When the reaction Hf(NMe2)4 → C8H23HfN4* + H* (by C-H scission; Hf(NMe2)4 = tetrakis(dimethylamido)hafnium) at a full inhibitor layer of 1,2,4-triazole (bound by triazole → C2H3N3*; 3.8 per nm²), less one molecule per cell, on Ru (0001), bare (simulation cell cross-section 1.57 nm²) is calculated with r²SCAN+rVV10 (remark: an unconfirmed saddle), the Bader partial charge on the reacting Ru atom in the transition-state structure is 0.09 e, the Bader partial charge on the reacting C atom in the transition-state structure is 0.23 e and the Bader partial charge on the reacting H atom in the transition-state structure is -0.08 e.